Calculated properties

Calculations on a neutral vacant Mn site in Al2Mn (space group I4/mmm, No. 139) (in the manganese-rich limit) with DFT-r2SCAN yield a formation energy of 1.05 eV. Calculations on AlInTe3 (space group Cc, No. 9) with r2SCAN+rVV10 yield a volume of 34.0 Å³ per atom. Calculations on the G-phase Al16Ni7Zr6(100) surface (without spin polarization) with DFT-r2SCAN yield a surface energy of 2.04 J/m². Calculations on BLiSi (space group F-43m, No. 216) with QSGW with the vertex yield a band gap by QSGW with the vertex of 0.87 eV and a least direct gap by QSGW with the vertex of 3.27 eV. With r2SCAN+rVV10, we obtain for Cs3Sb2I9 (space group P-3m1) a formation energy of -1.03 eV per atom. Calculations on Ag5GaPd6 (space group Immm, No. 71) with DFT-r2SCAN yield a formation energy of -0.21 eV per atom. With r2SCAN+rVV10, we obtain for Ag16MoS8Se16Sn7 (space group Pm, No. 6) (remark: the magnetic order is undecided) a largest atomic moment of 1.11 μB, a magnetisation of 0.02 T and a lead of parallel spins over the best other order of 0.0 meV per magnetic atom. With DFT-r2SCAN, we obtain for the Ca3Ga8Ni3(100) surface (space group Immm, No. 71) (without spin polarization) a work function of 3.98 eV. Calculations on OTi3 (space group P312, No. 149) with DFT-r2SCAN yield a magnetic moment of 0.00 μB per atom. Calculations on HfOTi2 (space group Cmmm, No. 65) with r2SCAN+rVV10 yield a volume of 14.4 Å³ per atom. Calculations on the CFO3RbSr(0001) surface (space group P-6m2, No. 187) with DFT-r2SCAN yield a surface energy of 0.38 J/m². Calculations on karrooite (MgO5Ti2) with DD-RSH-CAM yield a computed excess of the least direct gap over the band gap by DD-RSH-CAM of 0.06 eV. Calculations on Hf2In5 (space group P4/mbm, No. 127) with r2SCAN+rVV10 yield a bulk modulus of 86 GPa. Calculations on the Al5La9Se21(0001) surface (space group R3, No. 146) with DFT-r2SCAN yield a surface energy of 0.61 J/m². Calculations on CrNi2Se4 (space group Cm, No. 8) with DFT-r2SCAN yield a magnetic moment of 0.34 μB per atom. With DFT-HSE06, we obtain for BiNaO6Pb2 (space group R3, No. 146) a formation energy of -0.98 eV per atom. Calculations on Mg3MoO6 (space group R3, No. 146) with r2SCAN, for its lowest face yield a surface energy of 0.97 J/m². Calculations on the Cl3InV(0001) surface (space group R-3, No. 148) with r2SCAN+rVV10 yield a surface energy of 0.12 J/m². Calculations on CrCuO6Sb (space group P42nm, No. 102) with r2SCAN+U yield a formation energy of -1.48 eV per atom. Calculations on MgB2C2 (space group Pnnm) with DFT-HSE06 yield a computed least direct gap of 2.59 eV, a density of 2.53 g/cm³ and an energy above competing phases of 7 meV/atom. Calculations on inverse spinel Fe2NiO4 (space group P4122, No. 91) with r2SCAN+U yield a density of 5.34 g/cm³ and an energy above competing phases of -32 meV/atom. As measured, Fe2NiO4 (inverse spinel, Fd-3m) has a density of 5.37 g/cm³ (298 K, X-ray density). Calculations on CHf4NSn2 (space group P-3m1, No. 164) with DFT-r2SCAN yield a mean linear thermal expansion at 300 K in the full quasi-harmonic approximation by r2SCAN of 8.8 10⁻⁶/K and a share of the positive part of the expansion at 300 K that modes with a negative Grüneisen parameter cancel, by r2SCAN of 0.00 %. With r2SCAN+rVV10, we obtain for CsSbTe2 (space group R-3m, No. 166) a bulk modulus of 30 GPa. Calculations on Nb2Se (space group P4/nmm) with r2SCAN+rVV10 yield a formation energy of -0.63 eV per atom. With DFT-r2SCAN, we obtain for 2H-CuO2Sc a magnetic moment of 0.00 μB per atom. With DFT-r2SCAN, we obtain for Hf15NbO32 (space group P1, No. 1) a computed band gap of 0.69 eV. With r2SCAN+rVV10, we obtain for ordered Hg0.5Cd0.5Se (space group P-421m, No. 113) a magnetic moment of 0.00 μB per atom. Calculations on the La2N(10-17) surface (space group R-3m, No. 166) with DFT-PBEsol yield a work function of 2.64 eV. Calculations on the Ga4KPt4(310) surface (space group I422, No. 97) with DFT-r2SCAN yield a work function of 4.01 eV. With DFT-PBEsol, we obtain for the C15 Ir2Y(100) surface (space group Fd-3m, No. 227) a surface energy of 2.28 J/m². With DFT-r2SCAN, we obtain for the CdLu2Se4(311) surface (space group Fd-3m, No. 227) a surface energy of 0.66 J/m². Calculations on Mg6O8V (space group Fm-3m, No. 225) with DFT-r2SCAN yield a formation energy of -2.89 eV per atom.